DFT results

melt-quenched amorphous InGaZnO4 (quench rate 3 K/ps), Ga atom (bonded to 4 O; 3.49 Å from the defect) at interstitial H (charge -1; as H on metal; nearest metals In at 1.9 Å, In at 2.0 Å, Ga at 2.7 Å, Ga at 2.8 Å and Zn at 3.0 Å)
functional: r2SCAN meta-GGA
remark: not checked against measurements; a learned potential made the glass; usually not the lowest form at this charge; without the cell's charged background, about 0.2 eV higher per unit of positive charge; with the core hole its sign may differ
initial-state Ga 1s binding-energy shift (relative to its element's mean in the defect-free film): -0.34 eV
initial-state Ga 1s binding-energy shift (relative to the same atom without the defect): -0.05 eV